Task: estimate the r2SCAN+rVV10 result for silver (001) bonded to fluorite-type cobalt disilicide (111).
Answer: ideal work of separation (W<sub>sep</sub>) 2.35 J m-2, W<sub>ad</sub> (capped at 2γ_metal) 2.35 J m-2, contact angle (CA) 36 ° and equilibrium interface separation d<sub>eq</sub> 2.02 angstrom

Task: estimate the r2SCAN+rVV10 result for a stannite Cu<sub>2</sub>CdSnTe<sub>4</sub> (101)/β-Ba<sub>2</sub>TiO<sub>4</sub> (010) stack.
Answer: separation work 0.63 J m-2, minimum atom–atom distance between film and substrate 2.02 angstrom and interface dipole (ID) 2.22 eV

Q: What does r2SCAN+rVV10 give for F-43m AlP(110) on Pnma SrIn2O4(001)?
A: The separation work is 1.13 J m-2, the minimum atom–atom distance between film and substrate is 1.70 angstrom and the interface dipole (ID) is 1.32 eV.

Task: estimate the r2SCAN+rVV10 result for P42/mnm RuO2(100) on I4/mmm La2O2Te(103) (remark: this method failed a lab check: work of separation).
Answer: separation work 1.47 J m-2

Q: What does r2SCAN+rVV10 give for niobium (110) bonded to Ta-terminated CuAl2-type ditantalum boride (001)?
A: The ideal work of separation (W<sub>sep</sub>) is 4.62 J m-2, the W<sub>ad</sub> (capped at 2γ_metal) is 4.62 J m-2, the contact angle (CA) is 30 ° and the equilibrium interface separation d<sub>eq</sub> is 2.47 angstrom.

Q: What does r2SCAN+rVV10 give for a cubic magnesium stannide (111)/hexagonal cadmium selenide (10-10) stack?
A: The separation work is 0.70 J m-2, the minimum atom–atom distance between film and substrate is 2.58 angstrom and the interface dipole (ID) is -1.35 eV.

Task: estimate the r2SCAN+rVV10 result for a rhombohedral SnSb<sub>2</sub>Te<sub>4</sub> (0001)/monoclinic bismuth vanadate (010) stack.
Answer: separation work 0.32 J m-2, minimum atom–atom distance between film and substrate 3.11 angstrom and interface dipole (ID) -0.59 eV

Task: estimate the r2SCAN+rVV10 result for P42/nmc HgI2(001) on C2/c LiTa3O8(010).
Answer: separation work 0.25 J m-2, minimum atom–atom distance between film and substrate 2.77 angstrom and interface dipole (ID) -1.28 eV

Q: What does r2SCAN+rVV10 give for a fcc actinium (100)/hexagonal copper scandium oxide (11-20) stack (remark: this method failed a lab check: work of separation)?
A: The separation work is 3.10 J m-2.

Task: estimate the r2SCAN+rVV10 result for cobalt (0001) bonded to fluorite-type thorium dioxide (111) (remark: this method failed a lab check: a work of adhesion's change between two substrates).
Answer: ideal work of separation (W<sub>sep</sub>) 1.25 J m-2, W<sub>ad</sub> (capped at 2γ_metal) 1.25 J m-2 and contact angle (CA) 121 °

Task: estimate the r2SCAN+rVV10 result for platinum (111) bonded to wurtzite-type aluminum nitride (11−20) (remark: this method failed its lab check).
Answer: ideal work of separation (W<sub>sep</sub>) 2.35 J m-2, W<sub>ad</sub> (capped at 2γ_metal) 2.35 J m-2 and contact angle (CA) 83 °

Q: What does r2SCAN+rVV10 give for scandium trialuminide (111) bonded to rock salt-type hafnium carbide (001)?
A: The ideal work of separation (W<sub>sep</sub>) is 2.11 J m-2, the W<sub>ad</sub> (capped at 2γ_metal) is 2.11 J m-2, the contact angle (CA) is 66 ° and the equilibrium interface separation d<sub>eq</sub> is 2.33 angstrom.

Q: What does r2SCAN+rVV10 give for Cmcm HfGe2(010) on P6322 Ni3N(0001)?
A: The separation work is 3.96 J m-2, the minimum atom–atom distance between film and substrate is 2.38 angstrom and the work function of HfGe<sub>2</sub> minus that of Ni<sub>3</sub>N is -1.56 eV.

Q: What does r2SCAN+rVV10 give for a tetragonal TiAlN<sub>2</sub> (001) [rock salt (100)]/tetragonal copper(I) sulfide (101) stack (remark: this method failed a lab check: work of separation)?
A: The separation work is 1.93 J m-2.

Q: What does r2SCAN+rVV10 give for Fd-3m HfMo2(100) on Pm-3m LaPb3(100)?
A: The separation work is 2.79 J m-2, the minimum atom–atom distance between film and substrate is 2.84 angstrom and the work function of HfMo<sub>2</sub> minus that of LaPb<sub>3</sub> is -0.49 eV.

Q: What does r2SCAN+rVV10 give for an orthorhombic AlInN<sub>2</sub> (100) [wurtzite (11-20)]/monoclinic Gd<sub>3</sub>BiO<sub>3</sub> (100) stack?
A: The separation work is 1.78 J m-2, the minimum atom–atom distance between film and substrate is 1.79 angstrom and the interface dipole (ID) is 1.06 eV.

Task: estimate the r2SCAN+rVV10 result for aluminum (111) bonded to MnP-type nickel germanide (111) (remark: this method failed its lab check).
Answer: ideal work of separation (W<sub>sep</sub>) 2.00 J m-2 and W<sub>ad</sub> (capped at 2γ_metal) 2.00 J m-2

Task: estimate the r2SCAN+rVV10 result for a pyrite-type palladium diantimonide (100)/tetragonal boron arsenate (100) stack (remark: this method failed a lab check: work of separation).
Answer: separation work 0.26 J m-2

Task: estimate the r2SCAN+rVV10 result for P21/c La2SiO5(010) on P-31m Li2ZrF6(10-11).
Answer: separation work 0.85 J m-2, minimum atom–atom distance between film and substrate 1.83 angstrom and interface dipole (ID) -0.63 eV

Task: estimate the r2SCAN+rVV10 result for a monoclinic Co<sub>2</sub>Al<sub>9</sub> (001)/cubic LuRh<sub>2</sub> (111) stack.
Answer: separation work 4.48 J m-2, minimum atom–atom distance between film and substrate 2.34 angstrom and work function of Co<sub>2</sub>Al<sub>9</sub> minus that of LuRh<sub>2</sub> -1.09 eV

Task: estimate the r2SCAN+rVV10 result for Ibam Ba2ZnAs2(010) on I4/mmm Ba2ZnN2(001).
Answer: separation work 0.58 J m-2, minimum atom–atom distance between film and substrate 2.73 angstrom and interface dipole (ID) 1.11 eV

Task: estimate the r2SCAN+rVV10 result for a monoclinic Co<sub>2</sub>Al<sub>9</sub> (001)/h-YInO<sub>3</sub> (10-10) stack (remark: this method failed a lab check: work of separation).
Answer: separation work 2.29 J m-2

Task: estimate the r2SCAN+rVV10 result for a monoclinic AlGa<sub>3</sub>N<sub>4</sub> (010) [wurtzite (11-20)]/rhombohedral gallium oxide (01-12) stack.
Answer: separation work 3.24 J m-2, minimum atom–atom distance between film and substrate 1.82 angstrom and interface dipole (ID) -0.38 eV

Q: What does r2SCAN+rVV10 give for a cubic NiMnSb (100)/rock-salt PaAs (100) stack?
A: The separation work is 3.29 J m-2, the minimum atom–atom distance between film and substrate is 2.46 angstrom and the work function of NiMnSb minus that of PaAs is 0.53 eV.